First-principles data

crystal, space group, case, theory, remark, ionization potential (IP) [eV]
Ga₃Al₂P₄As, Imm2, "(1 0 0) surface, thickness t = 3.9 Å", HSE06@PBE, -, 6.17
Cd₃Hg₂S₄Se, R3m, "(112̄0) surface, thickness t = 6.4 Å", DFT-PBE, -, 5.72
GeSe, -, sheet, DFT-PBE, -, 4.11
In₂AlP₃, Imm2, "(0 1 0) surface, thickness t = 12.2 Å", PBE+D3(BJ), -, 5.11
GaAl₃As₃Bi, R3m, "(112̄0) surface, thickness t = 6.2 Å", DFT (r2SCAN), -, 5.10
Al₃P₂As, P3m1, "(112̄0) surface, thickness t = 5.9 Å", HSE06@PBE, -, 5.94
Hf₄S₃TeSe₄, -, 2D sheet, DFT (LDA), doubtful, 5.39
WMoTe₄, C2/m, "2D sheet, 1-layer", rev-vdW-DF2, -, 5.04